DD-PBE0 on HSE06 geometries predicts that the Ti_{In}-Mg_{In} complex in bixbyite indium(III) oxide (Ia-3, no. 206) (charge +1, spin 1/2, on the In site with 6 O at a mean 2.18 Å and the In site with 6 O at a mean 2.19 Å, about C1 symmetry, nucleus: In with 5 O at 2.10 to 2.20 Å, 2.63 Å from the atom with the most spin) (remark: a lower, rearranged state exists; the isotropic part lacks core polarization) has an indium-115 isotropic HFC constant of -122 MHz and an anisotropic ¹¹⁵In hyperfine interaction constant b (A∥ = a + 2b) of 1.15 MHz.

DD-PBE0 on HSE06 geometries gives the V_{In}-P_{In} complex in zincblende indium phosphide (F-43m, no. 216) (charge 0, spin 1/2, about Cs symmetry, nucleus: In with 4 P at 2.55 to 2.58 Å, 2.55 Å from the atom with the most spin, mean of 2 alike) (remark: a lower, rearranged state exists; the isotropic part lacks core polarization) an indium-115 isotropic HFC constant of -84.9 MHz and an anisotropic ¹¹⁵In hyperfine interaction constant b (A∥ = a + 2b) of 3.00 MHz.